Simulation summary

- Co3 Fe1 V2 (C2, #5), biaxial ε_∥ = +1.5%, (001) plane: PET-OMat-S (machine-learned potential) strain energy per atom 5.648 meV/atom, average in-plane stress (σ_xx + σ_yy)/2 (tensile > 0) 5.113 GPa
- full-Heusler Co2MnGa: DFT-r2SCAN N(E) within ~0.2 eV of E_F 0.583 states/eV per atom, Fermi velocity averaged over the Fermi surface 2.288 10⁵ m/s, spin polarisation near the Fermi level 28.59 %, maximum site-projected spin moment 2.837 μ_B; vs experiment: ordered moment = 3 μB (L21, for Mn)